compound; space group; system; theory; remark; a_iso(¹¹B) [MHz]; ¹¹B anisotropic hyperfine constant b (A∥ = a + 2b) [MHz]; ¹¹B quadrupolar coupling constant C_Q [MHz]; net spin within the atom's Voronoi cell [electrons]
BN; F-43m, #216; vanadium substituting for B, charge +1, spin 1/2, about D2d symmetry, nucleus: B with 4 N at 1.55 to 1.56 Å, 5.13 Å from the atom with the most spin, mean of 8 alike; PBEsol on HSE06 geometries; not a gapped ground state in this method; 0.40; 0.16; -0.08; 0.000